First-principles data

compound	system	functional	remark	¹⁷O quadrupolar coupling constant C_Q [MHz]	EFG tensor asymmetry
amorphous In-Zn oxide (In:Zn = 1:5)	O atom (bonded to 1 In and 3 Zn at 1.92 to 2.25 Å) (the higher in coupling of 2 such), defect-free, quenched sample 1	r2SCAN	such values missed their lab check; a learned potential made the glass	-1.60	0.27